DFT results

CaPbTi2O6 (P4mm, #99) by PBEsol (remark: without LO-TO splitting) => highest Γ-point phonon frequency 833 1/cm
Ca6HfSe8 (Fm-3m) by PBEsol => calculated Eg 1.72 eV
NaSbSe2 (R3m, #160) by M06-SX => calculated Eg 1.14 eV [lab value: NaSbSe2 (Fm-3m): band gap = 1.3 eV (298 K, approximate)]
c-BN, under +2.25% shear between [110] and [001] by HSE06+BSE => n(589 nm) with excitonic effects 2.243 [lab value: unstrained BN (cubic (zincblende), F-43m): refractive index = 2.117 (at 589 nm, 300 K)]